Calculated properties

Mg2ScSb (space group P4/mmm) / PET-OMAD-S (machine-learned potential) / elastic modulus C44: 34.77 GPa / νH: 0.308
SrCaZr2N4 (space group P4mm) / DFT (LDA) (remark: doubtful) / electron effective mass: 0.30 m0
Cu2CdGeSeS3 (space group P1) / DFT-r2SCAN / average distance from S to its 4 nearest neighbors: 2.350 Å
AlAu3In3As7 (space group R3m) / DFT-PBEsol / average volume per atom: 25.4 Å³ per atom